First-principles data

Formula	Space group	Case	Method	Remark	Result
orthorhombic Ta2SiGe	Pmm2	+1.5% strain applied along the [010] axis	r2SCAN	-	lowest Γ-point phonon frequency excluding acoustic modes (imaginary reported as negative) 127.1 1/cm
GeSb2S2Te2	R3m	+2% biaxial strain in the (0001) plane	rVV10	-	lowest Γ-point phonon frequency excluding acoustic modes (imaginary reported as negative) 34.73 1/cm
KLaZrBiO6	F-43m	-	MACE-MPA-0 (machine-learned potential)	-	lowest Γ-point phonon frequency excluding acoustic modes (imaginary reported as negative) -258.9 1/cm
rhombohedral strontium germanate	R32	pressure: 10 GPa	MACE-MPA-0 (machine-learned potential)	-	lowest Γ-point phonon frequency excluding acoustic modes (imaginary reported as negative) -62.92 1/cm
Ga2TeSe	R3m	at 3 GPa	PBE+D3(BJ)	-	lowest Γ-point phonon frequency excluding acoustic modes (imaginary reported as negative) 51.25 1/cm
orthorhombic SnSiO4	Cmmm	shear strain of +5.4% between the [100] and [001] directions	rigid-ion Morse (force field)	-	lowest Γ-point phonon frequency excluding acoustic modes (imaginary reported as negative) -222.3 1/cm
Sr2CaO3	P-3m1	-2.4% biaxial strain in the (0001) plane	SevenNet-0 (machine-learned potential)	-	lowest Γ-point phonon frequency excluding acoustic modes (imaginary reported as negative) 93.54 1/cm
In6SbAs2P3	P31m	+2% biaxial strain in the (0001) plane, other dimensions held	GFN1-xTB (tight binding)	-	lowest Γ-point phonon frequency excluding acoustic modes (imaginary reported as negative) 31.23 1/cm
monoclinic Ru2GeSi	P21	+0.75% strain applied along the [010] axis	PET-OMat-S (machine-learned potential)	-	lowest Γ-point phonon frequency excluding acoustic modes (imaginary reported as negative) 121.4 1/cm
trigonal CdZnS2	P3m1	-	PBE+D4	-	lowest Γ-point phonon frequency excluding acoustic modes (imaginary reported as negative) 50.54 1/cm
tetragonal RbKCl2	P4/mmm	+0.5% strain applied along the [100] axis	r2SCAN	-	lowest Γ-point phonon frequency excluding acoustic modes (imaginary reported as negative) 46.61 1/cm; average ε∞ 2.240; zero-frequency electronic refractive index (directional average) 1.497
O3-sodium chromite	-	uniaxially strained by -3% along [1-100], zero transverse strain	PBEsol	not the ground state	lowest Γ-point phonon frequency excluding acoustic modes (imaginary reported as negative) 190.9 1/cm
wurtzite InAs	P63mc	-	PBE	-	lowest Γ-point phonon frequency excluding acoustic modes (imaginary reported as negative) 37.89 1/cm
Sn2GeSi5	P-42m	-	LDA	-	lowest Γ-point phonon frequency excluding acoustic modes (imaginary reported as negative) 73.95 1/cm
tetragonal Y2PdCdSn4	P4/mmm	-	PET-OMat-S (machine-learned potential)	-	lowest Γ-point phonon frequency excluding acoustic modes (imaginary reported as negative) 45.85 1/cm
trigonal SrSn2Sb2	P-3m1	-	SevenNet-l3i5 (machine-learned potential)	-	lowest Γ-point phonon frequency excluding acoustic modes (imaginary reported as negative) 47.21 1/cm
rock-salt hafnium nitride	Fm-3m	+2.25% isotropic strain within the (001) plane	r2SCAN	-	lowest Γ-point phonon frequency excluding acoustic modes (imaginary reported as negative) 434.1 1/cm
tetragonal Hf2Cd	I4/mmm	-	RPBE	-	lowest Γ-point phonon frequency excluding acoustic modes (imaginary reported as negative) 79.79 1/cm
hexagonal AgAuGa2O4	P-6m2	-	MACE-MPA-0 (machine-learned potential)	-	lowest Γ-point phonon frequency excluding acoustic modes (imaginary reported as negative) 50.18 1/cm
BN	P-6m2	-	r2SCAN+rVV10	-	lowest Γ-point phonon frequency excluding acoustic modes (imaginary reported as negative) 54.98 1/cm
tetragonal Sr2TiNbO6	P4/mmm	-	MACE-MPA-0 (machine-learned potential)	-	lowest Γ-point phonon frequency excluding acoustic modes (imaginary reported as negative) 72.73 1/cm
orthorhombic Pt3Cu	Pmmm	pressure: 7.5 GPa	PBE	-	lowest Γ-point phonon frequency excluding acoustic modes (imaginary reported as negative) 70.60 1/cm
tetragonal Co15Al4	P4/mmm	-	SevenNet-l3i5 (machine-learned potential)	-	lowest Γ-point phonon frequency excluding acoustic modes (imaginary reported as negative) 61.61 1/cm
orthorhombic Ga2AlAs3	Imm2	+4.5% isotropic strain within the (001) plane	PBEsol	-	lowest Γ-point phonon frequency excluding acoustic modes (imaginary reported as negative) 77.53 1/cm
rhombohedral antimony trisulfide	R-3m	+2.4% isotropic strain within the (0001) plane	PBE+D3(BJ)	-	lowest Γ-point phonon frequency excluding acoustic modes (imaginary reported as negative) 53.63 1/cm
LaB6	Pm-3m	-	PBE	-	lowest Γ-point phonon frequency excluding acoustic modes (imaginary reported as negative) 181.6 1/cm
TiNi5	F-43m	-	LDA	-	lowest Γ-point phonon frequency excluding acoustic modes (imaginary reported as negative) 70.74 1/cm
trigonal CaH12O6Br2	P321	-0.5% strain applied along the [0001] axis	PBEsol	-	lowest Γ-point phonon frequency excluding acoustic modes (imaginary reported as negative) 62.91 1/cm; average ε∞ 2.753; zero-frequency electronic refractive index (directional average) 1.659; ne − no -0.051
α-alane (aluminum hydride)	-	-	MACE-MPA-0 (machine-learned potential)	-	lowest Γ-point phonon frequency excluding acoustic modes (imaginary reported as negative) 340.5 1/cm
tetragonal niobium arsenide	I41md	+1% isotropic strain within the (001) plane	PBEsol	-	lowest Γ-point phonon frequency excluding acoustic modes (imaginary reported as negative) 143.1 1/cm
GeSi7	Pmm2	at 4 GPa	Tersoff (force field)	-	lowest Γ-point phonon frequency excluding acoustic modes (imaginary reported as negative) 135.7 1/cm
GaS	-	sheet, +4.8% biaxial strain in its plane	PET-OMat-S (machine-learned potential)	-	lowest Γ-point phonon frequency excluding acoustic modes (imaginary reported as negative) 66.10 1/cm